Compound; Space group; System; experimental value; Functional; Remark; Electron affinity (EA) [eV]
(010)-oriented N3Sc2Y surface; C2/m; 14.8 Å thick film; -; RPBE; -; 2.09
(100)-oriented titania-II surface; -; 9.0 Å thick film; TiO2 (phase not stated): electron affinity = 3.9 eV; PBE; -; 5.41
BiSbSe3; R3m; two-dimensional crystal, thickness of 3 layers; -; r2SCAN+D3(BJ); doubtful; 5.08
(11-20)-oriented PbSeSnTe surface; R3m; 8.8 Å thick film; -; SCAN; -; 3.81
(110)-oriented AgCl2Li surface; P4/mmm; 8.0 Å thick film; -; HSE06@PBE; -; 3.13
(010)-oriented GeO4Si surface; Pc; 10.2 Å thick film; -; PBEsol; -; 4.41
(100)-oriented GaInN2 surface; Pmn2_1; 5.1 Å thick film; -; PBE; -; 4.74
BrCoS; -; two-dimensional crystal; -; r²SCAN; -; 5.88